Task: estimate the PBEsol ΔSCF on r2SCAN+rVV10 geometries result for a surface Mo atom (bonded to 10 Mo, and to Cl of the adsorbate; level with the adsorbate-free surface's top heavy atom; one of 2 alike) beside reacted AlMe2Cl (split into C2H6Al (on Mo) and Cl (on Mo)) on bare Mo(110) (coverage 0.89 per nm²) (remark: its lab check passed, but had no case like this; other products may be lower).
Answer: molybdenum 3d5/2 electron binding energy below the Fermi level after calibration against a single experimental peak 227.73 eV and Mo 3d5/2 binding energy shift relative to the substrate peak -0.17 eV